Calculated properties

* orthorhombic ZnZr [Pmma]: MACE-MPA-0 (machine-learned potential) (remark: doubtful: the cell and its end members may not have kept one structure) mixing energy relative to Zr and Zn in the P63/mmc structure -282.1 meV per atom
* hexagonal Zn3Zr [P6_3/mmc]: MACE-MPA-0 (machine-learned potential) (remark: doubtful: the cell and its end members may not have kept one structure) mixing energy relative to Zr and Zn in the P63/mmc structure -288.7 meV per atom